| Formula | Symmetry | Case | Method | Total spin magnetic moment of the cell [Bohr magnetons] | Largest on-site spin moment [Bohr magnetons] |
|---|---|---|---|---|---|
| CaMo2O4 | Imma | Cr-on-Mo substitution, 1 in every 8 substituted | GAM | 0.000 | 2.932 |